transition-state theory on HSE06-D3(BJ)//r2SCAN+rVV10 with a CCSD(T) cluster correction predicts that the reaction O-BH2* + H2O → O-BH(OH)* + H2 (co-reactant's ligand exchange; following O-H* + BH3 → O-BH2* + H2; the grafted B is bonded to one O of the surface) on OH-terminated α-cristobalite SiO2(101) with 4.9 OH nm⁻² as single silanols (computational cell spanning 1.63 nm^2) (remark: r2SCAN+rVV10 missed its lab check on barriers) has a log10(kf/s⁻¹) at 300 °C starting from the adsorbed pre-reaction complex of 4.3 and a log10(kf/s⁻¹) at 400 °C starting from the adsorbed pre-reaction complex of 5.5.